Calculated properties

We ran PET-OMAD-S (machine-learned potential) on Al3Ti2Zn (space group P6_3/mmc, no. 194) and found that its E_form is -0.35 eV per atom.